| Compound | System | Method | Remark | Ionisation energy I (mean of top and bottom faces) [eV] | Average electron affinity (EA) of the top and bottom surfaces [eV] | Theoretical energy band gap (counting any surface states) [eV] |
|---|---|---|---|---|---|---|
| a free-standing (100) film of 6 cation layers cut from antipolar orthorhombic (Pbca) HfO2 | indexed on a 10.0 × 5.2 × 5.0 Å cell, 1×2 cell, bare | r2SCAN+rVV10 | not checked against measurements; the k-mesh can miss a band edge | 7.45 | 3.13 | 4.32 |